We ran LC-ωPBE-D3(BJ)/SMD//B3LYP-D4 on the aqueous cleavage of the Si-Si bond of SiH2(SiH3)-SiH3 (a cluster model of silicon) by OH⁻ (2 further explicit waters, etchant at 1 mol/L, associative path) (remark: this method missed its lab check; the change with temperature is unreliable) and found that its log10 of the pseudo-first-order Eyring rate constant per bond in s⁻¹ at 80 °C and 1 mol/L etchant is 3.6. We ran LC-ωPBE-D3(BJ)/SMD//B3LYP-D4 on the aqueous cleavage of the Ge-O bond of Ge(OH)F2-OSiH3 (a cluster model of SiGe's oxide) by HCl (3 further explicit waters, etchant at 1 mol/L, its parts already together, associative path) (remark: this method missed its lab check; the change with temperature is unreliable; another path, with a much lower barrier, may be taken instead) and found that its log10 of the reaction rate per bond in 1/s from the Eyring equation at 80 °C with the preassociated etchant complex at 1 M is 7.5. When the oxidative reaction between the ClO⁻ ion and the Ge–H bond of GeH(SiH₃)₂–H (model cluster for SiGe) in aqueous medium (one-step oxidation, [etchant] = 1 M, 3 extra explicit H2O) is calculated with LC-ωPBE-D3(BJ)/SMD//B3LYP-D4 (remark: this method missed its lab check; the change with temperature is unreliable; B3LYP-D4 and ωB97M-V disagree, so the saddle may be misplaced; only the oxidant's O transfer was searched, and its Cl transfer may be much faster; ωB97M-V's barriers for Ge and SiGe are far above those from measured etch rates), the log10 of the pseudo-first-order Eyring rate constant per bond in s⁻¹ at 80 °C and 1 mol/L etchant is -11.4. When Ti–N bond scission by H₂SO₄(aq) in the Ti(OH)₃-NHTi(OH)₃ cluster model of an oxidized Ti nitride surface (3 additional explicit water molecules, 1 M preassociated etchant, incoming ligand binds to the metal first) is calculated with LC-ωPBE-D3(BJ)/SMD//B3LYP-D4 (remark: this method missed its lab check; the change with temperature is unreliable; the metal has fewer neighbors than in many solids, so may react far more easily than its film; the metal may hold too few waters; ωB97M-V's barriers on metals are below measured ones; forms with a further bridge, which can be much lower, were left out), the log10 of the reaction rate per bond in 1/s from the Eyring equation at 80 °C with the preassociated etchant complex at 1 M is 7.5 and the log10 of the reaction rate per bond in 1/s from the Eyring equation at 160 °C with the preassociated etchant complex at 1 M is 8.7.